At the DFT (PBEsol) level, a neutral vacancy on the Al sublattice in CsAlO2 (cesium aluminate) (Fd-3m) (supercell of 32 atoms) shows a net spin magnetisation per cell of 3 μ_B and a largest atomic spin magnetic moment of 0.521 μ_B.

According to DFT (PBEsol), a neutral vacancy on the Sn sublattice in ordered Sn0.125Si0.875 (P-43m) (supercell of 32 atoms) (remark: doubtful: the moment doesn't fit the electron count, so bands are partly filled on this k-mesh) has a net spin magnetisation per cell of 0.664 μ_B and a largest atomic spin magnetic moment of 0.038 μ_B.

At the DFT (r2SCAN) level, Sn at the Sb position (site 2 of 2) in a sheet of BiSb3O4Br4 (substituted fraction x = 1/6) shows a net spin magnetisation per cell of 1 μ_B and a largest atomic spin magnetic moment of 0.165 μ_B.

According to DFT (PBE), C substituting for N (next to 1 Ge and 3 Si) in GeSi2N4 (Imma) (1 in 16) (remark: doubtful) has a net spin magnetisation per cell of 0.458 μ_B and a largest atomic spin magnetic moment of 0.122 μ_B.